DFT results

Task: estimate the SOGGA result for neutral antimony on the arsenic site (Sb_As) (next to 1 Ga and 3 In) in GaIn6As2Sb5 (space group No. 8) (supercell size: 42 atoms, reference: pure elements) (remark: doubtful: it includes the strain energy of another functional's geometry).
Answer: defect formation energy 0.16 eV

Task: estimate the optB86b-vdW result for a neutral radium vacancy (V_Ra) in ZrRa2O4 (space group No. 139) (supercell size: 35 atoms, reference: pure elements) (remark: doubtful: it includes the strain energy of another functional's geometry).
Answer: defect formation energy 7.82 eV